Calculated properties

ordered ZnSnAs0.5P1.5 in C2, monoclinic
functional: GW (G0W0 from r²SCAN)
computed direct band gap: 1.40 eV
quasiparticle renormalization factor Z at the VBM: 0.76
renormalisation factor Z at the conduction-band minimum: 0.78
computed E_g^SOC: 1.37 eV
computed minimum vertical band gap in the presence of SOC: 1.37 eV

Mn2Rb3F7 in I4/mmm, tetragonal
functional: r²SCAN+U
computed direct band gap: 4.19 eV